Within SCAN+rVV10, La2Ni4ZnGa3 (P-4m2, #115) (ε_[110] = +2.4%, uniaxial) is found to have a D(E) averaged from about 0.2 eV below to about 0.2 eV above E_F of 0.768 states/eV per atom.

Mn6IrCo (P4/mmm) was studied in OFR2, where its D(E) averaged from about 0.2 eV below to about 0.2 eV above E_F equals 1.346 states/eV per atom.